We ran DFT-HSE06 on NaRa2ReO6 in Fm-3m and found that its formation energy is -2.22 eV per atom.
When Y2TaP3O in No. 71 is calculated with SevenNet-0 (machine-learned potential), the shear modulus (Hill average) is 36.08 GPa, the Young's modulus (Hill average) is 97.33 GPa, the Poisson's ratio (Hill average) is 0.349, the longitudinal speed of sound in a polycrystal is 5.325 km/s, the transverse speed of sound in a polycrystal is 2.567 km/s and the elastic Debye temperature is 315.1 K.